1. InAlGaN3 (Cm): r2SCAN+D3(BJ) (remark: doubtful: it includes the strain energy of another functional's geometry) enthalpy of formation -0.75 eV/atom
2. WCaBa2Se6 (I4/m, no. 87): GGA-PBEsol enthalpy of formation -1.21 eV/atom
3. ilmenite-type ZnSiO3 (R-3): GGA-PBEsol enthalpy of formation -2.25 eV/atom; vs experiment: ZnSiO3 (orthorhombic, Pbca): formation enthalpy -1232 kJ/mol, or -2.554 eV/atom
4. CoB2O4F (P32): PBE+U enthalpy of formation -2.30 eV/atom
5. 51R-SiC (R3m): GGA-PBE enthalpy of formation -0.27 eV/atom; vs experiment: SiC (cubic, beta, F-43m): formation enthalpy -65.3 kJ/mol, or -0.338 eV/atom (298.15 K)
6. WHfSiGe (Pmmm, no. 47): GGA-PBE enthalpy of formation -0.06 eV/atom
7. vanadium diarsenide (VAs2) (P6_222, no. 180): optB86b-vdW (remark: doubtful: it includes the strain energy of another functional's geometry) enthalpy of formation -0.02 eV/atom
8. Mn4Co3CaO12 (Im-3, no. 204): PBE+U enthalpy of formation -1.83 eV/atom
9. Al4Sb3Bi (P-4m2, no. 115): PBE+D4 enthalpy of formation -0.03 eV/atom
10. ordered Sn0.5Ge0.25Si0.25 (P3m1, no. 156): GGA-PBE enthalpy of formation 0.10 eV/atom
11. TaNbSe2Te2 (P3m1): MACE-MPA-0 (machine-learned potential) (remark: doubtful: it includes the strain energy of another functional's geometry) enthalpy of formation -0.62 eV/atom
12. zinc thiogallate (ZnGa2S4) (Aem2, no. 39): GGA-PBEsol enthalpy of formation -0.74 eV/atom
13. In4O4TeSe (Cmmm, no. 65): PBEsol+D3 (remark: doubtful: it includes the strain energy of another functional's geometry) enthalpy of formation -1.00 eV/atom
14. cubic Laves phase Pt2La: PET-MAD-S 1.6 (machine-learned potential) enthalpy of formation -1.14 eV/atom
15. Mg2PCl (R3m, no. 160): PBE+D3(BJ) enthalpy of formation -0.85 eV/atom
16. AgInP2O6 (C2, no. 5): PBE+D3 enthalpy of formation -1.53 eV/atom